compound  symmetry  system  theory  remark  result
TaNbN2(100)  Imm2  t_film = 5.8 Å  PBEsol  -  calculated electronic band gap 0.00 eV
FeRh2Co  I-4m2  -  MACE-MPA-0 (machine-learned potential)  without LO-TO splitting  highest optical phonon frequency at Γ 200 cm-1
HgAs2(10-11)  P-3m1  t_film = 11.1 Å  LDA  doubtful: it includes the strain energy of another functional's geometry  surface energy σ 0.70 J/m2
NiCu2In  P4/mmm  point defect Cd(In), sublattice concentration 1/8  r2SCAN  -  a 3.706 Å; c-axis lattice parameter 3.878 Å; mean dopant–neighbour distance over the 12 closest atoms 2.661 Å; relative variation of the volume per atom -0.238 %
CaLaAsSe  R3m  -  PBEsol  -  elastic modulus C13 38.38 GPa; elastic modulus C33 85.91 GPa; elastic modulus C44 41.90 GPa; Voigt-Reuss-Hill Poisson ratio ν_VRH 0.245; isotropic aggregate VP 4.526 km/s; aggregate shear-wave velocity VS 2.631 km/s
double perovskite La2MnNiO6(010)  P21/c  t_film = 8.1 Å  r2SCAN+rVV10  -  CBM depth below vacuum 4.56 eV
SnSiGe4C2  Pm  -  PET-OMat-S (machine-learned potential)  -  enthalpy of formation 0.48 eV per atom
Sr3Ag2Ga7  C2/m  point defect V(Ga)[0] (7-fold site), vs. pure elements, 36 atoms/cell  r2SCAN+D3(BJ)  -  formation energy E_f 1.19 eV
PtTa2Se6  -  point defect Sn(Ta) in a sheet, sublattice concentration 1/6  HSE06  doubtful  substitutional energy 3.55 eV
CaIrB(100)  C2/m  t_film = 7.0 Å  PBEsol  -  surface energy σ 2.01 J/m2
MgPbSe2(100)  C2/m  t_film = 16.2 Å  HSE06  -  CBM depth below vacuum 3.19 eV
CuZn3Ga  Cmcm  -  PET-MAD-S 1.6 (machine-learned potential)  without LO-TO splitting  highest optical phonon frequency at Γ 229 cm-1